CrF₆Sc (space group P2₁/c, no. 14); r2SCAN+U; maximum local moment m_max: 2.41 μB; saturation magnetization: 0.00 T; energy advantage of parallel spin alignment over the best alternative arrangement: -1 meV per magnetic atom